Calculated properties

Crystal & Space group & System & Theory & Result \\
\hline
LiNaTe$_2$ & P6$_3$/mmc, No. 194 & biaxially strained by -0.75% in the (0001) plane & DFT-PBE & energy relative to the unstrained cell 0.544 meV/atom; mean in-plane stress, positive in tension -0.389 GPa \\
Ga$_3$AlIn$_4$P$_6$As$_2$ & Pm, No. 6 & biaxially strained by -1.6% in the (001) plane & SevenNet-l3i5 (machine-learned potential) & energy relative to the unstrained cell 4.834 meV/atom; mean in-plane stress, positive in tension -2.006 GPa \\
NiCoSi$_4$ & C2/m, No. 12 & biaxially strained by -2.4% in the (001) plane & SevenNet-l3i5 (machine-learned potential) & energy relative to the unstrained cell 6.763 meV/atom; mean in-plane stress, positive in tension -3.442 GPa \\
In$_6$Sb$_5$N & P31m, No. 157 & biaxially strained by -2.4% in the (0001) plane & PET-OMAD-S (machine-learned potential) & energy relative to the unstrained cell 10.71 meV/atom; mean in-plane stress, positive in tension -2.447 GPa \\
TiGeO$_4$ & Cmmm, No. 65 & (010) biaxial strain, ε$_∥$ = +1%, ε$_⊥$ = 0 & DFT-PBEsol & energy relative to the unstrained cell 3.689 meV/atom; mean in-plane stress, positive in tension 6.350 GPa \\
PbCsFBr$_2$ & P4/mmm, No. 123 & ε_[110] = -0.75%, uniaxial & MACE-MPA-0+D3(BJ) (machine-learned potential) & energy relative to the unstrained cell 0.103 meV/atom; uniaxial stress, positive in tension -0.124 GPa \\
GaSc$_2$N$_3$ & I4/mmm, No. 139 & ε_[001] = -1.2%, uniaxial & PET-OMat-S (machine-learned potential) & energy relative to the unstrained cell 1.276 meV/atom; uniaxial stress, positive in tension -3.114 GPa \\
Sr$_5$Sb$_3$O$_{12}$ & P$\bar{1}$, No. 2 & ε_[010] = -1.6%, uniaxial & MACE-MPA-0 (machine-learned potential) & energy relative to the unstrained cell 1.549 meV/atom; uniaxial stress, positive in tension -2.062 GPa \\
Zn$_2$SSe & P3m1, No. 156 & ε_[11$\bar{2}$0] = +1%, uniaxial & DFT (LDA) & energy relative to the unstrained cell 0.532 meV/atom; uniaxial stress, positive in tension 0.915 GPa \\
TaScBa$_2$O$_6$ & P4/mmm, No. 123 & biaxially strained by -2.4% in the (001) plane & DFT (r2SCAN) & energy relative to the unstrained cell 20.09 meV/atom; mean in-plane stress, positive in tension -10.04 GPa \\
In$_2$ScYN$_4$ & P2/m, No. 10 & ε_[100] = -0.5%, uniaxial & MACE-MPA-0 (machine-learned potential) & energy relative to the unstrained cell 0.179 meV/atom; uniaxial stress, positive in tension -0.893 GPa \\
YAlO3 & R-3c & +2.25% biaxial strain in the (0001) plane, other dimensions held & DFT (r2SCAN) & energy relative to the unstrained cell 16.67 meV/atom; mean in-plane stress, positive in tension 11.66 GPa \\
Cd3HgS3Se & P3m1 & +2.4% shear strain between [1-100] and [11-20] & DFT-PBE & energy relative to the unstrained cell 0.752 meV/atom; shear stress 0.370 GPa \\
ScInO3 & R32 & -1.5% biaxial strain in the (0001) plane & DFT-PBEsol & energy relative to the unstrained cell 5.929 meV/atom; mean in-plane stress, positive in tension -4.959 GPa \\
WTiZnO$_6$ & Cm, No. 8 & ε_[100] = +1%, uniaxial & PET-OMat-S+D3(BJ) (machine-learned potential) & energy relative to the unstrained cell 0.551 meV/atom; uniaxial stress, positive in tension 1.466 GPa \\
CoCuBaAs$_2$ & I$\bar{4}$m2, No. 119 & biaxially strained by -1% in the (001) plane & MACE-MPA-0 (machine-learned potential) & energy relative to the unstrained cell 0.802 meV/atom; mean in-plane stress, positive in tension -0.619 GPa \\
Ni$_2$PtCo$_2$ & R$\bar{3}$m, No. 166 & biaxially strained by +0.8% in the (0001) plane & EAM (force field) & energy relative to the unstrained cell 1.509 meV/atom; mean in-plane stress, positive in tension 2.461 GPa \\
ZnBeSeTe & P3m1, No. 156 & biaxially strained by +0.75% in the (0001) plane & optB88-vdW & energy relative to the unstrained cell 0.449 meV/atom; mean in-plane stress, positive in tension 0.219 GPa \\
Au$_3$Pt$_4$ & R3m, No. 160 & ε_[0001] = +2%, uniaxial & PET-OMat-S (machine-learned potential) & energy relative to the unstrained cell 2.591 meV/atom; uniaxial stress, positive in tension 2.568 GPa \\
Zr2GeSiO8 & I-4 & +2.4% uniaxial strain along [110], other dimensions held & rigid-ion Morse (force field) & energy relative to the unstrained cell 8.591 meV/atom; uniaxial stress, positive in tension 10.84 GPa \\
ZrHfAl$_4$C$_5$ & R3m, No. 160 & biaxially strained by +3% in the (0001) plane & SevenNet-0 (machine-learned potential) & energy relative to the unstrained cell 27.02 meV/atom; mean in-plane stress, positive in tension 11.25 GPa \\
ZnHgS$_2$ & P3m1, No. 156 & ε_[0001] = -0.8%, uniaxial & DFT-PBE & energy relative to the unstrained cell 0.469 meV/atom; uniaxial stress, positive in tension -0.721 GPa \\
AgSbSeTe & P3m1 & +1% biaxial strain in the (0001) plane & MACE-MPA-0 (machine-learned potential) & energy relative to the unstrained cell 1.159 meV/atom; mean in-plane stress, positive in tension 0.683 GPa \\
GaIn$_3$P$_2$As$_2$ & P$\bar{4}$m2, No. 115 & +3% [100]/[001] shear strain & PET-MAD-S 1.6 (machine-learned potential) & energy relative to the unstrained cell 3.020 meV/atom; shear stress 1.258 GPa \\